## orthorhombic TiVO4 (space group Pnc2), neutral vanadium monovacancy, 24 atoms per supercell, pure elements as reference
r²SCAN results
formation enthalpy: 7.81 eV

## tetragonal Ba2Bi (space group I4/mmm), neutral Ba monovacancy (8-fold site), supercell size: 30 atoms, chemical potential limit: Bi-rich
GGA-PBEsol results
formation enthalpy: -0.88 eV

## orthorhombic LaScNi10 (space group Pmmm), neutral Ni monovacancy (site 5 of 5), 24 atoms per supercell, pure elements as reference
r²SCAN+rVV10 results
remark: doubtful: it includes the strain energy of another functional's geometry
formation enthalpy: 1.81 eV

## tetragonal UPS (space group P4/nmm), neutral S antisite on the P site, 24 atoms per supercell, pure elements as reference
r²SCAN results
remark: doubtful: it includes the strain energy of another functional's geometry
formation enthalpy: -0.77 eV

## triclinic MgAuF5 (space group P-1), neutral F monovacancy (site 1 of 3), 28 atoms per supercell, pure elements as reference
WC results
remark: doubtful: it includes the strain energy of another functional's geometry
formation enthalpy: 3.33 eV

## monoclinic In3Ga2Te5 (space group C2/m), neutral Te antisite on the Ga site, 30 atoms per supercell, pure elements as reference
GGA-PBEsol results
formation enthalpy: 0.75 eV

## Zr4MoIn3 (space group P4/mmm), neutral In vacancy (12-fold site), 32-atom cell, from the pure elements
r²SCAN results
formation enthalpy: 1.91 eV

## Zr10Si7 (space group P-31m), neutral Zr vacancy (site 1 of 3), 34-atom cell, Si-rich
LDA results
remark: doubtful: it includes the strain energy of another functional's geometry
formation enthalpy: 2.22 eV

## tetragonal Ge3Si5 (space group P-4m2), neutral H interstitial defect, supercell size: 32 atoms, chemical potential limit: Ge-rich
mBEEF results
remark: doubtful: it includes the strain energy of another functional's geometry
formation enthalpy: 1.90 eV

## monoclinic Hf3TiS7Se (space group Cm), neutral S monovacancy (site 3 of 7), 36 atoms per supercell, pure elements as reference
LDA results
remark: doubtful: it includes the strain energy of another functional's geometry
formation enthalpy: 3.34 eV

## HfZrTaSe6, neutral Ta-on-Hf antisite in a sheet, 36-atom cell, from the pure elements
r²SCAN-L results
remark: doubtful: it includes the strain energy of another functional's geometry
formation enthalpy: 1.78 eV

## tetragonal La8PtPd5 (space group I-4), neutral Pd monovacancy (site 1 of 2), 28 atoms per supercell, pure elements as reference
HSE results
remark: doubtful: it includes the strain energy of another functional's geometry
formation enthalpy: 1.90 eV

## monoclinic MgScZn3 (space group P2_1/m), neutral Mg antisite on the Zn site (3-fold site), 40 atoms per supercell, pure elements as reference
r²SCAN results
formation enthalpy: 0.92 eV

## trigonal SrCa3Zn8 (space group P3m1), neutral Zn monovacancy (site 1 of 4), 36 atoms per supercell, pure elements as reference
AM05 results
remark: doubtful: it includes the strain energy of another functional's geometry
formation enthalpy: 1.57 eV

## Rb4Zn2PbSn (space group Amm2), neutral Sn vacancy, 32-atom cell, from the pure elements
SOGGA results
remark: doubtful: it includes the strain energy of another functional's geometry
formation enthalpy: 1.73 eV

## orthorhombic HgZnSe2 (space group Pmn2_1), neutral Se monovacancy (next to 3 Hg and 1 Zn), 32 atoms per supercell, pure elements as reference
r²SCAN results
formation enthalpy: 1.75 eV